Crystal; Space group; Case; Theory; Remark; Result; observed
wurtzite CdO(10-10) slab; -; film 9.3 angstroms in thickness; LDA; -; "mean nearest-neighbor separation 2.097 angstrom; distance between the top and bottom atomic planes of the slab 7.315 angstrom; closest atom–atom distance 2.056 angstrom"; -
ordered CdS0.8Se0.2; R3m; -; HSE06@PBE; -; "computed max. energy gap near EF 1.552 eV; computed electronic gap between occupied and empty levels 1.552 eV"; -
GaTlZnO4; R3m; -; HSE06@PBE; -; "computed max. energy gap near EF 1.784 eV; computed electronic gap between occupied and empty levels 1.784 eV"; -
ordered Al0.5Ga0.5As; Cm; -; SCAN; doubtful: it includes the strain energy of another functional's geometry; enthalpy of formation -0.48 eV per atom; -
hcp Re; P63/mmc; (11-20) surface, 11.0 Å film; r²SCAN; doubtful: it includes the strain energy of another functional's geometry; surface formation energy 3.24 J m-2; -
PtNi(11-20) slab; P-6m2; film 8.2 angstroms in thickness; PBE; -; electron work function 5.02 eV; -
NbHfCN; P4/mmm; -; LDA (VWN); -; "electronic DOS in a window of about ±0.2 eV centered on the Fermi energy 0.365 states/eV per atom; average Fermi velocity 7.748 10⁵ m/s"; -
ZnO; F-43m; -; PBE+D4; doubtful: it includes the strain energy of another functional's geometry; enthalpy of formation -1.47 eV per atom; ZnO (P63mc): formation enthalpy -348 kJ/mol (298 K)